DFT results

rVV10 run on cubic AuO₂ (Fd3̄m, cubic) (remark: doubtful) finished: density of states within about 0.4 eV of the Fermi level = 0.930 states/eV per atom, energy relative to the Cmcm structure = 138.1 meV/atom
MS2 run on β-Ta (P42/mnm) finished: density of states within about 0.4 eV of the Fermi level = 0.857 states/eV per atom
r2SCAN run on trigonal Mo₂ZrN₃ (P3̄m1, trigonal) finished: density of states within about 0.4 eV of the Fermi level = 0.537 states/eV per atom
RPBE run on monoclinic HfZr₂NbO₈ (P2/m, monoclinic) (remark: doubtful) finished: density of states within about 0.4 eV of the Fermi level = 0.332 states/eV per atom
PBE run on monoclinic Hf₂TiMoSi₂ (P2₁/m, monoclinic), under biaxial strain of +1.2% in the (010) plane finished: density of states within about 0.4 eV of the Fermi level = 0.597 states/eV per atom, spin polarisation near the Fermi level = -10.13 %, largest spin moment on one atom = 0.275 μB, energy relative to the unstrained cell = 3.774 meV/atom, mean in-plane stress, positive in tension = 2.877 GPa
rev-vdW-DF2 run on trigonal ordered ReSe₀.₂₅Te₁.₇₅ (P3m1, trigonal), keeping the W₄SeTe₇ lattice (remark: doubtful) finished: density of states within about 0.4 eV of the Fermi level = 0.928 states/eV per atom
PBE run on rhombohedral FeCo₃S₈ (R3̄, rhombohedral), under biaxial strain of -2% in the (0001) plane finished: density of states within about 0.4 eV of the Fermi level = 0.476 states/eV per atom, spin polarisation near the Fermi level = 48.59 %, largest spin moment on one atom = 0.785 μB, mean in-plane stress, positive in tension = -5.218 GPa
PBE run on Fe (I4/mmm), -2% biaxial strain in the (100) plane finished: density of states within about 0.4 eV of the Fermi level = 1.286 states/eV per atom, largest spin moment on one atom = 1.429 μB, mean in-plane stress, positive in tension = -10.65 GPa [experiment: unstrained Fe (γ (fcc), Fm-3m): ordered moment = 0.7 μB (for Fe, approximate, metastable γ-Fe at low temperature)]